Simulation summary

crystal  system  theory  remark  result
low quartz (SiO$_{2}$)  zirconium-on-silicon substitution paired with a vacancy on the oxygen sublattice, spin magnetic moments of 0 and 1 μB in charge states 0 and -1, respectively  DD-r²SCAN  such values missed their lab check  E$_{rel}$ (q = 0, from the q = -1 geometry) 1.14 eV; electron–phonon coupling strength (Huang–Rhys factor) in charge state 0, from the geometry of charge state -1 26; effective vibrational energy ħΩ of the charge 0 state along the 0/-1 configuration coordinate 35 meV; E$_{rel}$ (q = -1, from the q = 0 geometry) 1.11 eV; electron–phonon coupling strength (Huang–Rhys factor) in charge state -1, from the geometry of charge state 0 25; effective vibrational energy ħΩ of the charge -1 state along the 0/-1 configuration coordinate 35 meV
β-phase Si$_{3}$N$_{4}$ (0001) surface functionalized with fluorine at 6.0 atoms/nm² and NH at 6.0 groups/nm²  etch step (*N)SiF3 + COF2(g) → *N(COF) + SiF4(g) (COF2 breaking the last Si-N back bond; once the site has reacted with 2 HF), supercell cross-section 1.50 nm²  r²SCAN+rVV10  -  Si-F distance at the transition state (a bond that the reaction forms) 1.96 Å; N-C distance at the transition state (a bond that the reaction forms) 1.73 Å; fluorine–carbon separation in the transition state for the bond that breaks 1.55 Å; silicon–nitrogen separation in the transition state for the bond that breaks 1.83 Å; lower bound on the wavenumber of the unstable (imaginary) mode at the TS 268 cm⁻¹
bare amorphous HfO$_{2}$ substrate  surface Hf atom (bonded to 5 O, and to O of the adsorbate; 1.7 Å below the adsorbate-free surface's top heavy atom) beside reacted acetic acid (split into C2H3O2 (on Hf) and H (on O)), coverage = 0.84/nm2  r²SCAN ΔSCF on r²SCAN+rVV10 geometries  its lab check passed, but had no case like this; one small patch, and a learned potential made the glass; its calibration, in a metal, may not carry over; other products may be lower; less sure for a transition metal in a compound  Hf 4f7/2 core ionization energy (relative to the vacuum level of the surface with no adsorbate, calibrated using one experimental peak) 22.02 eV
distorted form of the adsorbate-free c-TaN(100) surface  surface Ta atom (bonded to H and 5 N; 0.7 Å below the adsorbate-free surface's top heavy atom; one of 2 alike) beside intact adsorbed B2H6, coverage = 0.65/nm2  r²SCAN on r²SCAN+rVV10 geometries  the thin slab distorts; the surface is metastable, as it has a lower form; at best metastable, as a reacted form is lower  net Bader charge of the tantalum atom in the ground state 1.77 e; Bader charge of Ta with the core hole (hole charge included) 1.27 e